Computed values

Calculations on TlY(SeO4)2 (C2/m) with r²SCAN yield a ⟨V_Bader⟩(Tl) of 31.8 Å3, a ⟨V_Bader⟩(Y) of 12.7 Å3, a ⟨V_Bader⟩(Se) of 8.5 Å3 and a ⟨V_Bader⟩(O) of 18.1 Å3.

With r2SCAN+rVV10, we obtain for Sr6SbAs2P (P21/c) a hull distance of 97 meV per atom, a cohesive energy Ec of 3.63 eV/atom, a density of 3.77 g/cc and an E_form (SOC) of -1.221 eV/atom.

With r2SCAN+U shifted to the HSE06 gap, we obtain for NiGeIrO6 (P-31c) an ordinary index no at 589 nm (E ⊥ c) of 3.92 and a refractive index nc at 589 nm of 3.36.

With r2SCAN+rVV10, we obtain for SmYS2Cl2 (Pmm2) an effective electron mass in the a direction of 0.73 m₀, an electron effective mass along c of 0.89 m₀ and an electron mass parallel to the b-axis of 1.6 m₀.

Calculations on Ti5VS10 (P-1) with r²SCAN yield a bulk modulus B0 of 57 GPa.

With r2SCAN+rVV10, we obtain for CeSnCl6 (P-31c) a ⟨V_Bader⟩(Ce) of 17.9 Å3, a ⟨V_Bader⟩(Sn) of 20.6 Å3 and a ⟨V_Bader⟩(Cl) of 32.1 Å3.

Calculations on CuAlSnSe4 (I-4) with r2SCAN+rVV10 yield a formation energy of -0.60 eV/atom.

With r2SCAN shifted to the HSE06 gap, we obtain for Na3Nd(BO3)2 (P21/c) a principal refractive index at 589 nm (axis inclined 61° to c) of 1.64, a refractive index along the b axis at 589 nm of 1.66 and a n (λ = 589 nm, E at 28° to a) of 1.67.